Mn(PO4)F (P-1) by r2SCAN+U => other spins edge below the valence band top 0.07 eV, other spins edge above the conduction band bottom 1.65 eV